| formula | space group | functional | density [g cm⁻³] | average distance from each atom to its closest neighbor [Å] | lattice parameter a [Å] | c lattice constant [Å] | ⟨dNN⟩ (Bi site, 6-fold coordination) [Å] |
|---|---|---|---|---|---|---|---|
| trigonal Au₅In₂Bi₂ | No. 164 | DFT-PBEsol | 13.34 | 2.830 | 4.256 | 12.96 | 2.935 |